Crystal  System  Theory  Remark  Result
a shorted capacitor of tetragonal (P42/nmc) Hf0.5Zr0.5O2 (100) between O-ended IrO2(100) electrodes  8 cation planes thick, ordered alloy, clamped to the polar phase's lattice, pseudocubic indices, fourfold axis in the plane along the polar phase's long axis, rutile IrO2 strained to fit the film, abrupt single-domain model  PBEsol with a finer k-mesh on r2SCAN+rVV10 geometries  the same calculation in HSE06 missed its lab check; an electrode reconstructed  conduction band offset from the electrode Fermi level, mean of both interfaces 2.21 eV; hole Schottky barrier φ_p (top and bottom interface average) 1.92 eV
a shorted capacitor of polar (Pca21) Hf0.5Zr0.5O2 (111) between Ir(111) electrodes  6 cation planes thick, ordered alloy, fcc Ir strained to fit the film, abrupt single-domain model, polarization counted from cubic fluorite, with 1/2 F added for each outermost cation at its top interface, polarized toward the top interface  PBEsol on r2SCAN+rVV10 geometries  the same calculation in HSE06 missed its lab check  n-type SBH (polarization away from the interface) 1.90 eV; electron Schottky barrier height with polarization pointing toward the interface 2.14 eV; p-type SBH (polarization away from the interface) 2.18 eV; p-type SBH (polarization into the interface) 1.93 eV